{"formula": "ZrSi₂", "sg": "Cmcm, orthorhombic", "case": "J ∥ [001] on (010), single crystal, Fuchs-Sondheimer-type diffuse surfaces with p = 0", "xc": "r²SCAN + a Boltzmann size-effect model", "remark": "not checked against measurements; its bulk resistivity comes from a calculation that missed its lab check", "thin-film resistivity at 295 K and 5 nm thickness [uOhm cm]": 21.1, "thin-film resistivity at 295 K and 10 nm thickness [uOhm cm]": 16.8, "thin-film resistivity at 295 K and 20 nm thickness [uOhm cm]": 14.4}
{"formula": "α-LiBi", "case": "(101) single crystal, in-plane transport perpendicular to [010], fully diffuse surface scattering (p = 0)", "xc": "r²SCAN + a Boltzmann size-effect model", "remark": "not checked against measurements; its bulk resistivity comes from a calculation that missed its lab check", "thin-film resistivity at 295 K and 5 nm thickness [uOhm cm]": 35.1, "thin-film resistivity at 295 K and 10 nm thickness [uOhm cm]": 26.4, "thin-film resistivity at 295 K and 20 nm thickness [uOhm cm]": 21.8}
{"formula": "Mg₂Rh", "sg": "I4/mmm, tetragonal", "case": "Fuchs–Sondheimer p = 0, no grain-boundary scattering, averaged over orientations", "xc": "r²SCAN + SOC + a Boltzmann size-effect model", "remark": "not checked against measurements; its bulk resistivity comes from a calculation that missed its lab check", "thin-film resistivity at 295 K and 5 nm thickness [uOhm cm]": 18.2, "thin-film resistivity at 295 K and 10 nm thickness [uOhm cm]": 12.6, "thin-film resistivity at 295 K and 20 nm thickness [uOhm cm]": 9.51, "thin-film resistivity at 295 K and 50 nm thickness [uOhm cm]": 7.50}
{"formula": "Au₃Cd", "sg": "Pm3̄m, cubic", "case": "J ∥ [100] on (001), single crystal, Fuchs-Sondheimer-type diffuse surfaces with p = 0", "xc": "r²SCAN + a Boltzmann size-effect model", "remark": "not checked against measurements; its bulk resistivity comes from a calculation that missed its lab check", "thin-film resistivity at 295 K and 5 nm thickness [uOhm cm]": 13.7, "thin-film resistivity at 295 K and 10 nm thickness [uOhm cm]": 10.2, "thin-film resistivity at 295 K and 20 nm thickness [uOhm cm]": 8.18}